Computed values

| crystal | symmetry | case | functional | remark | result |
|---|---|---|---|---|---|
| tetragonal BeCd$_3$S$_4$ | I-42m | - | PBEsol | - | frequency of the lowest Γ-point optical mode (negative values denote imaginary frequencies) 61.17 cm-1; lattice thermal conductivity (κ$_{xx}$ + κ$_{yy}$ + κ$_{zz}$)/3 at 300 K 7.167 W/m-K; lattice thermal conductivity κ$_⊥$ (normal to c) at 300 K 7.471 W/m-K; average κ$_L$ at 300 K (isotopically pure) 7.424 W/m-K |
| tetragonal Ti$_5$Ru$_4$Al | P4/mmm | - | PBEsol | - | frequency of the lowest Γ-point optical mode (negative values denote imaginary frequencies) 73.29 cm-1 |
| tetragonal Hf$_2$Ge | I4/mcm | -1% biaxial strain in the (001) plane | PET-OMat-S (machine-learned potential) | - | frequency of the lowest Γ-point optical mode (negative values denote imaginary frequencies) 90.77 cm-1 |
| CdHg2Zn2Se5 | I-4m2 | +2% biaxial strain in the (001) plane | Stillinger-Weber (force field) | - | frequency of the lowest Γ-point optical mode (negative values denote imaginary frequencies) 40.36 cm-1 |
| BaPdGa | P-6m2 | - | PBEsol | - | frequency of the lowest Γ-point optical mode (negative values denote imaginary frequencies) 73.45 cm-1; ρ$_{ph}$(300 K) in the ab plane 31.84 micro-ohm cm; c-axis electron-phonon resistivity at 300 K 51.37 micro-ohm cm; total EPC strength λ 0.623; mean free path of electrons at 300 K 4.589 nm |
| trigonal Mg$_3$Cd$_3$Se$_5$Te | P3m1 | - | vdW-DF2 | - | frequency of the lowest Γ-point optical mode (negative values denote imaginary frequencies) 21.42 cm-1 |
| monoclinic WTi$_4$ | C2/m | on the lattice of WMo4 | PBEsol | - | frequency of the lowest Γ-point optical mode (negative values denote imaginary frequencies) 97.10 cm-1 |
| AgGaSiSe4 | I-4 | - | r²SCAN | - | frequency of the lowest Γ-point optical mode (negative values denote imaginary frequencies) 47.49 cm-1; average electronic part of the relative permittivity 6.540; polarization-averaged long-wavelength refractive index 2.557; linear birefringence (e-ray index minus o-ray index) -0.007 |
| cubic CdZrCu$_4$ | F-43m | - | PBEsol | - | frequency of the lowest Γ-point optical mode (negative values denote imaginary frequencies) 113.4 cm-1 |
| ScAlN2 | I41/amd | - | PBEsol | - | frequency of the lowest Γ-point optical mode (negative values denote imaginary frequencies) 154.3 cm-1 |
| tetragonal ordered GaAs$_{0.8}$Sb$_{0.2}$ | I-4m2 | - | r²SCAN | doubtful | frequency of the lowest Γ-point optical mode (negative values denote imaginary frequencies) 53.80 cm-1 |
| tetragonal ordered Hf$_{0.5}$Ti$_{0.5}$O$_2$ | P-42$_1$m | - | PBEsol | - | frequency of the lowest Γ-point optical mode (negative values denote imaginary frequencies) 61.46 cm-1 |
| tetragonal Ba$_5$In | P4/mmm | +2.4% biaxial strain in the (100) plane, other dimensions held | PBEsol | - | frequency of the lowest Γ-point optical mode (negative values denote imaginary frequencies) 22.61 cm-1 |
| tetragonal ordered HgSe$_{0.5}$Te$_{0.5}$ | I-42d | - | r²SCAN | - | frequency of the lowest Γ-point optical mode (negative values denote imaginary frequencies) 14.06 cm-1 |
| RhSn2 | I4/mcm | +2% biaxial strain in the (001) plane, other dimensions held | r²SCAN | - | frequency of the lowest Γ-point optical mode (negative values denote imaginary frequencies) 71.76 cm-1 |
| AsCl2Br | P1 | at 6 GPa | LDA | - | frequency of the lowest Γ-point optical mode (negative values denote imaginary frequencies) 74.27 cm-1 |
| tetragonal LaZnGe$_3$ | I-4m2 | - | MACE-MPA-0 (machine-learned potential) | doubtful: it relaxed to a cell whose proportions differ from the given one's by over 8% | frequency of the lowest Γ-point optical mode (negative values denote imaginary frequencies) 39.03 cm-1 |
| hexagonal RbYS$_2$ | P6$_3$/mmc | +2.25% biaxial strain in the (10-10) plane, other dimensions held | r²SCAN | - | frequency of the lowest Γ-point optical mode (negative values denote imaginary frequencies) 41.28 cm-1 |
| orthorhombic Zr$_4$RuCu | Cmmm | -1% biaxial strain in the (100) plane | PBEsol | - | frequency of the lowest Γ-point optical mode (negative values denote imaginary frequencies) 87.58 cm-1 |
| tetragonal NaH$_2$N | P-42$_1$m | -0.5% biaxial strain in the (001) plane | LDA | - | frequency of the lowest Γ-point optical mode (negative values denote imaginary frequencies) 159.7 cm-1 |
| trigonal Sc$_2$MnNi$_2$Sn | P-3m1 | on the lattice of Sc2MnRu2Sn | r²SCAN | - | frequency of the lowest Γ-point optical mode (negative values denote imaginary frequencies) 90.57 cm-1 |
| cubic perovskite BaMoO$_3$ | - | +1.2% biaxial strain in the (001) plane | r²SCAN | - | frequency of the lowest Γ-point optical mode (negative values denote imaginary frequencies) 139.1 cm-1 |
| monoclinic CuSeO$_3$ | P2$_1$/m | - | r²SCAN | doubtful | frequency of the lowest Γ-point optical mode (negative values denote imaginary frequencies) -530.4 cm-1 |
| trigonal Mo$_2$C | P-3m1 | - | r²SCAN | - | frequency of the lowest Γ-point optical mode (negative values denote imaginary frequencies) 190.1 cm-1 |